Calculated properties

a substrate-free Hf0.5Zr0.5O2 film 5 cation layers thick, cut parallel to the (100) plane of the non-polar Pbcn crystal (indexed on a 4.9 × 5.7 × 5.2 Å cell, Hf and Zr in alternate planes, bare) was studied in HSE06 on r²SCAN+rVV10 geometries (remark: this method missed its lab check; the k-mesh can miss a band edge), where its ionization energy from the bulk VBM averaged over both surfaces equals 8.69 eV. Hf0.5Zr0.5O2 + 6.25 at.% Sc (cation basis), orthorhombic Pbca, antipolar, with 1.56% of O sites empty to balance the dopant charge (clamped to the polar phase's (111) plane at +2% biaxial strain, in its own lowest orientation, one quasi-random Hf15Zr15Sc2O63 cell) was studied in r²SCAN+rVV10, where its ECN of O equals 3.4 and its mean bond length of oxygen atoms equals 2.150 Å. A molybdenum dopant on a lead site (Mo_Pb) in O6Pb2TiZr [R3m] (on the 3a site with 9 O neighbours at a mean 2.77 Å) was studied in r²SCAN (remark: a lower state may be missing; the spin is unsure), where its m_loc(Mo), q = -2, PAW-sphere projection equals 1.78 μB and its m_loc(Mo), q = -3, PAW-sphere projection equals 1.07 μB. the gas-phase reaction GaH2(OEt) → GaH + EtOH was studied in ωB97M-V//PBE0-D3(BJ) (remark: not checked against measurements), where its single-step barrier height in enthalpy at 298 K equals 234.9 kJ/mol, its Gibbs free energy of activation at 298 K and 1 bar (one step) equals 233 kJ/mol, its Gibbs free energy of activation at 500 K and 1 bar (one step) equals 233 kJ/mol and its Gibbs free energy of activation at 700 K and 1 bar (one step) equals 233 kJ/mol. C on Si's site next to interstitial O in 4H-SiC [P63mc] (4H polytype, charge 0, on the Si site with 4 C at 1.88 to 1.89 Å and the C site with 4 Si at 1.88 to 1.90 Å, atom: O with 1 C at 1.42 Å and 2 Si at 1.61 to 1.96 Å, part of the defect) was studied in r²SCAN, where its QTAIM atomic charge of O in the ground state equals -1.49 e. Within PBE0-D3(BJ)//ωB97X-D3(BJ), the gas-phase dissociative ionization e⁻ + SnMe3(acac) → SnMe2(acac) + CH3⁺ + 2 e⁻ (acac: acetylacetonato) (remark: not checked against measurements) is found to have a minimum energy thermochemically required for the reaction at 0 K of 12.70 eV. Within PBE0-D3(BJ), the gas-phase reaction CI → C + I is found to have a r(C-I), leaving ligand, reactant geometry of 2.020 Å, a total Mayer-Wiberg bond order to the leaving ligand of 1.71, a reciprocal of the compliance constant of the bond that breaks of 274 N/m, a QTAIM charge of the leaving ligand in the reactant of 0.20 e and an unrelaxed electronic dissociation energy of 303 kJ/mol. Within r²SCAN+rVV10, a vacuum-separated HfO2 (101) slab containing 8 cation planes and constructed from the non-centrosymmetric orthorhombic structure (space group Pca2_1) (polar axis c, with 2 × (O replaced by 2 F) on each face per 36 Å² cell) (remark: not checked against measurements; it may have no barrier to the lower form; only metastable) is found to have a mean bond length of F bound to 1 cation (at the polarization's positive face) of 1.89 Å, a mean Bader charge of F bound to 1 cation (at the polarization's positive face) of -0.67 e, an average bond length of 2-fold coordinated F at the positive polar surface of 2.13 Å, an average net atomic charge (Bader) of fluorine with 2 cation neighbors at the polarization's positive face of -0.77 e, an average bond length of 3-fold coordinated F at the positive polar surface of 2.26 Å and an average net atomic charge (Bader) of fluorine with 3 cation neighbors at the polarization's positive face of -0.78 e. Within r²SCAN, a •C≡Si3 center with H added close to the SiO2/4H-SiC{0001} interface of model 3 (0.9 Å into the 4H-SiC from interface 2, the C face, (000-1), of 4H-SiC against SiO2) (remark: one site in one model; a lower structure may be missing; the same calculation in HSE06 missed its lab check) is found to have an E_bind of H (isolated-atom reference, positive = stable against loss of the atom), same charge 0 with and without the atom of 4.44 eV, an E_bind relative to an isolated H atom (Fermi energy at the 4H-SiC VBM, positive for exothermic binding) of 4.44 eV, a BE w.r.t. free H atom (positive = bound, midgap EF in 4H-SiC) of 4.44 eV and an E_bind(H) (isolated-atom reference, exothermic positive, EF = E_CBM of 4H-SiC) of 3.26 eV. the gas-phase dissociative ionization e⁻ + TMDSO → CH3SiH(O)CH3 + SiHMe2⁺ + 2 e⁻ (parent molecule: 1,1,3,3-tetramethyldisiloxane) was studied in PBE0-D3(BJ)//ωB97X-D3(BJ) (remark: not checked against measurements), where its minimum energy thermochemically required for the reaction at 0 K equals 12.25 eV. Within HSE, a regular O atom near the interface of amorphous SiO2 on amorphous InGaZnO4 (model 2) (6.4 Å into the amorphous InGaZnO4 from interface 2, total charge +1, reaction: O-H → H on another O, sought towards the channel's middle) (remark: one path at one site in one model; may include a change elsewhere in the stack; the products have a lower arrangement; not checked against measurements) is found to have a reverse reaction barrier of 0.59 eV and a reaction energy, ΔE of -0.46 eV. Within RPBE on rescaled r²SCAN geometries, the B-H interstitial pair in Cu [Fm-3m] (108-site supercell, 3.72 Å apart, sharing 1 host neighbour, B beside 6 Cu, H beside 6 Cu) (remark: not checked against measurements; the lone B has another site of nearly the same energy) is found to have an Eb (positive if bound) of 0.005 eV. Within ωB97M-V//ωB97X-D3(BJ), the gas-phase dissociation C3F6 → C2F3 + CF3 (parent molecule: hexafluoropropene) (remark: not checked against measurements) is found to have a BDE at 0 K of 4.78 eV. BaPdAs [P-6m2] (r2SCAN structure) was studied in r²SCAN + SOC (remark: without dispersion, so weakly bound layers or chains may lie too far apart), where its Fermi velocity averaged over the Fermi surface equals 6.84 ×10⁵ m/s. An O atom (bonded to 2 In, 1 Ga and 1 Zn; 3.88 Å from the defect) at an O vacancy (charge +2; the missing O was bonded to 3 In and 1 Zn; nearest metals Zn at 2.1 Å, In at 2.4 Å, In at 2.7 Å, In at 2.8 Å and Ga at 3.2 Å) in amorphous In-Ga-Zn oxide (In:Ga:Zn = 4:1:1) was studied in LAK on r²SCAN geometries (remark: such values missed their lab check; a learned potential made the glass; includes a lasting rearrangement of the glass), where its ¹⁷O quadrupolar coupling constant C_Q equals 2.21 MHz. the gas-phase dissociative electron attachment e⁻ + GeFBr2 → GeBr2⁻ + F was studied in ωB97M-V//ωB97X-D3(BJ) (remark: not checked against measurements), where its minimum energy thermochemically required for the reaction at 0 K equals 1.61 eV.